Formula	Symmetry	Method	Result
monoclinic CaGeO5Si	#15	DFT-r2SCAN	main component V_zz of the EFG tensor at Ca 5.69 ×10²¹ V/m²; electric field gradient asymmetry η at the calcium nucleus 0.51; modulus of the calcium nuclear quadrupole coupling e²Qq/h 5.62 MHz; Ca NQR frequency ν_NQR (highest line) 1.17 MHz; main component V_zz of the EFG tensor at Ge -12.4 ×10²¹ V/m²; electric field gradient asymmetry η at the germanium nucleus 0.17
rhombohedral Na2O8PbSe2	#166	r²SCAN with spin–orbit coupling	valence-band spin splitting 0.00 meV; linear-in-k valence-band spin-splitting parameter 0.00 eV Å; conduction-band spin splitting 0.00 meV; spin-splitting strength α in the conduction band 0.00 eV Å